[r2SCAN meta-GGA] H interstitial near where Al2O3 meets the (110) face of In0.5Ga0.5As, 0.2 Å into the amorphous Al2O3 from interface 2, the lower (110) face of In0.5Ga0.5As against Al2O3, bonded to 1 As at charge +1, bonded to 1 Al + 1 Ga at charge -1, Fermi level at the VBM of In0.5Ga0.5As, against H2 molecules (remark: one site in one model; the H stays a proton, with its electrons on the stack's own atoms; not checked against measurements): formation energy, charge state 0 = 0.83 eV
[HSE06 (relaxed in HSE06)] Cl_O in amorphous In-Ga-Zn-O (In:Ga:Zn = 4:1:1), at an O site originally bonded to In at 2.12 Å, In at 2.15 Å, In at 2.17 Å, In at 2.20 Å, Fermi level at the conduction band minimum, against ½Cl2 and ½O2 (remark: a learned potential made the glass; not checked against measurements; one site in one model; includes a lasting rearrangement of the glass): formation energy of the defect in the +1 charge state = 1.62 eV
[r2SCAN+rVV10//rev-vdW-DF2] CHN(CH)CHCHN adsorbed on the Co/Si-terminated CoSi2(110) surface (remark: the same calculation in rev-vdW-DF2 missed its lab check): ΔE_form with CH4, NH3 and H2 gases as the energy reference = 5.96 eV
[DD-PBE0] interstitial O in amorphous Ga-Zn oxide (Ga:Zn = 1:5), at a site where it rests at charge 0 as a peroxide ion, with O bonded to Zn at 2.02 Å, Zn at 2.03 Å, Zn at 2.10 Å, and O bonded to Zn at 1.96 Å, Zn at 2.16 Å, Fermi level at the conduction band minimum, against ½O2 (remark: a learned potential made the glass; not checked against measurements, and a related check on crystals missed; one site in one model): formation energy of the defect in the 0 charge state = 0.80 eV
[HSE06 (relaxed in HSE06)] single N2 molecule in an interstitial position in amorphous 1:1 Ga-Zn oxide, at a site beside a void where it rests at charge 0 as an N2 molecule, with N bonded to Zn at 2.33 Å, and N bonded to no metal, Fermi level at the conduction band minimum, against N2 gas (remark: a learned potential made the glass; not checked against measurements; without dispersion; one site in one model): formation energy of the defect in the 0 charge state = 1.17 eV
[HISS] HfSiO4/Si(001) interface with a nearby oxygen vacancy, 7.4 Å into the amorphous HfSiO4 from interface 2, the lower (001) face of Si against HfSiO4, at a site bonded to 1 Hf + 1 Si, Fermi level at the VBM of Si, against O2 molecules (remark: one site in one model; not converged with the cell's size; a lower structure may be missing; not checked against measurements): formation energy, charge state +2 = 5.58 eV
[HISS] As replacing Si near the interface of a SiO2 overlayer on Si3N4, 1.1 Å into the amorphous SiO2 from interface 2, at a site bonded to 1 N + 3 O, Fermi level at the VBM of amorphous Si3N4, against grey As and Si (remark: one site in one model; not checked against measurements): formation energy, charge state +1 = 4.31 eV, formation energy, charge state 0 = 5.80 eV, formation energy, charge state -1 = 7.46 eV
[rev-vdW-DF2] AlClF adsorbed on the Al/Ru-terminated RuAl(110) surface (remark: this method missed its lab check): formation energy w.r.t. Al(s) + HCl(g) + HF(g) + H2(g) = -4.07 eV
[rev-vdW-DF2] CHOH adsorbed on Mo(110) with a precoverage of 7.1 CO nm⁻², 1.12 nm² cell (remark: this method missed its lab check on clean surfaces): ΔE_form with CH4, H2O and H2 gases as the energy reference = 1.14 eV
[r2SCAN+rVV10//rev-vdW-DF2] SiH2I/Si-terminated NiSi2(111) with an Cl precoverage of 8.7 nm⁻², 1.15 nm² cell (remark: the same calculation in rev-vdW-DF2 missed its lab check on clean surfaces; the surface itself rearranges; an adsorbed state may be short-lived): ΔE_form with SiH4, HI and H2 gases as the energy reference = -0.08 eV, change in adsorption energy relative to the clean surface (positive = weaker binding) = 1.61 eV
[r2SCAN+rVV10//rev-vdW-DF2] CH2CH2I adsorbed on Ir(111) with a precoverage of 2.9 CH2CHCH2 nm⁻², 1.03 nm² cell (remark: the same calculation in rev-vdW-DF2 missed its lab check on clean surfaces; the layer rearranges into a higher form than its reference, and a lower one may exist): ΔE_form with CH4, HI and H2 gases as the energy reference = 0.95 eV, change in adsorption energy relative to the clean surface (positive = weaker binding) = 0.62 eV
[r2SCAN+rVV10//rev-vdW-DF2] atomic H adsorbed on Si-terminated MnP-type RhSi(011) (axes b < a < c) precovered with 12.6 H per nm², 1.58 nm² cell (remark: the same calculation in rev-vdW-DF2 missed its lab check on clean surfaces): formation energy with H2(g) as the reference state = 0.07 eV, change in adsorption energy relative to the clean surface (positive = weaker binding) = 0.44 eV